Calculated properties

HSE06 predicts that a vacant Si site near the boundary between HfO$_2$ and a Si(001) substrate (3.1 Å inside the Si from interface 1, where its top (001) surface meets HfO$_2$) (remark: one site in one model; shallow levels aren't counted; includes a wider rearrangement of the stack; the carrier is trapped on other atoms nearby; its rebonding leaves an atom further out short of a bond) has a most stable defect charge state with the Fermi energy at the top of the silicon valence band of 2 e and an equilibrium defect charge for the Fermi level at E$_C$ of Si of -2 e. HSE06 gives a substitutional Ag impurity at the Bi site in Aurivillius-phase SrBi$_2$Ta$_2$O$_9$ (Cmc2$_1$, #36) a most positive stable charge state of 3 e and a lowest stable charge state of -2 e. r2SCAN+rVV10//rev-vdW-DF2 gives SiHI2 adsorbed on Si-terminated PtSi(011) (axes b < a < c) precovered with 5.1 F per nm² (1.58 nm² cell) (remark: the same calculation in rev-vdW-DF2 missed its lab check on clean surfaces) a ΔE$_f$ (vs. HI(g), SiH$_4$(g), H$_2$(g)) of -2.09 eV and an adsorption energy difference from the bare surface (positive if weaker) of 0.77 eV. r²SCAN predicts that an O atom (bonded to 3 Ga; 3.00 Å from the defect) at interstitial H (charge +1; as a hydroxyl; nearest metals Ga at 2.4 Å, Ga at 2.5 Å, Ga at 2.7 Å, Ga at 3.0 Å and Ga at 3.5 Å) in am-Ga$_2$O$_3$ (remark: such values missed their lab check; a learned potential made the glass; includes a lasting rearrangement of the glass) has a ¹⁷O quadrupolar coupling constant C_Q of 4.57 MHz and an electric-field-gradient (EFG) asymmetry η of 0.47. G0W0@ωB97X-D3(BJ)//ωB97X-D3(BJ) gives gaseous SeH(NHMe) (name: hydrido(methylamido)selenium) a BE of occupied level 1 (levels counted from the highest, degeneracies grouped) of 9.1 eV, a BE of occupied level 2 (levels counted from the highest, degeneracies grouped) of 9.8 eV, a BE of occupied level 3 (levels counted from the highest, degeneracies grouped) of 12.1 eV, a BE of occupied level 4 (levels counted from the highest, degeneracies grouped) of 13.8 eV, a BE of occupied level 5 (levels counted from the highest, degeneracies grouped) of 15.0 eV and a BE of occupied level 6 (levels counted from the highest, degeneracies grouped) of 15.3 eV. r²SCAN predicts that F on O's site next to a vacancy of O in α-quartz GeO2 (P3121) (charge +1, atom: O with 3 Ge at 1.85 to 2.04 Å, 2.0 Å from the defect) has a ground-state partial charge on oxygen from Bader analysis of -1.28 e and a Bader charge difference Δq of O (defective minus pristine crystal) of -0.02 e. HSE06 gives a substitutional Re impurity at the Ti site in rutile TiO$_2$ (P4$_2$/mnm, #136) (charge 0, spin 3/2, about D2h symmetry, nucleus: Ti with 6 O at 1.92 to 2.00 Å, 2.99 Å from the atom with the most spin, mean of 2 alike) (remark: hardly checked against measurements for such a metal; the orbital term is left out, and may be large) a dipolar hyperfine constant T for ⁴⁷Ti (A∥ = a$_{iso}$ + 2T) of 0.09 MHz. ωB97X-D3(BJ) predicts that the reaction of Ni(tmeda)Cl$_2$ with NH$_2$ in the gas phase to form Ni(CH$_3$N(CH$_3$)CH$_2$CHN(CH$_3$)CH$_3$)Cl$_2$ + NH$_3$ (tmeda: tetramethylethylenediamine) (remark: spin-contaminated) has a ΔS‡ (298 K, 1 bar, doublet path, vs. separated reactants) of -154.4 J/(mol K) and a ΔZPVE from the separated reactants to the doublet TS of 2.5 kJ/mol. DD-PBE0 on HSE06 geometries gives a defect pair of a substitutional Cl impurity at the O site and a substitutional Ga impurity at the Al site in α-Al$_2$O$_3$ (charge +2, spin 1/2, about C1 symmetry, nucleus: Al with 5 O at 1.77 to 2.04 Å and 1 Cl at 2.27 Å, 2.01 Å from the atom with the most spin) a ²⁷Al C$_Q$ of 7.39 MHz and a Voronoi spin population of the atom of -0.005 electrons. r2SCAN+rVV10 gives a surface O atom (bonded to 3 Zn, and to Ge of the adsorbate; level with the adsorbate-free surface's top heavy atom) beside reacted GeH4 (split into GeH3 (on O) and H (on Zn)) on bare wurtzite ZnO(10$\bar{1}$0) surface (surface coverage 0.75 nm⁻²) (remark: other products may be lower) a smallest bond length d(O–Zn) of 2.01 Å, a longest O–Zn bond length of 2.20 Å and an interatomic distance of the O-Ge bond (substrate to adsorbate) of 1.80 Å. rev-vdW-DF2//r2SCAN+rVV10 predicts that the etch step (*CH2)2(*O)SiF + HF(g) + NH3(g) → (*CH2)(*O)SiF2 + *CH3 + NH3(g) (HF breaking the Si-C back bond, with NH3 as the proton's relay; CH2 in place of two of the site's O neighbours) on hydroxylated α-cristobalite SiO$_2$(101) surface with a single-silanol density of 4.9 OH/nm² (surface unit cell of 1.63 nm²) (remark: not checked against measurements; a proton is already shared or passed in the adsorbed state) has a total binding energy of the two co-adsorbed molecules before reaction (negative if bound) of -1.55 eV. r2SCAN+rVV10 predicts that the band of the antisymmetric C-H stretch of CH3 bonded to C (2 modes per cell) at the reacting site after the step O-H* + Ru(EtCp)(dmpd) → O-Ru(EtCp)* + Hdmpd (dmpd = 2,4-dimethylpentadienyl) on hydroxylated m-HfO$_2$($\bar{1}$11) with 2.3 terminal and 2.3 bridging OH groups per nm² (1.3 nm² supercell) (remark: such values missed their lab check in r2SCAN+rVV10; the product may have lower forms) has an ω$_{harm}$ (lowest mode of the band) of 3084 1/cm and a harmonic frequency ω of the band's highest-frequency mode of 3116 1/cm.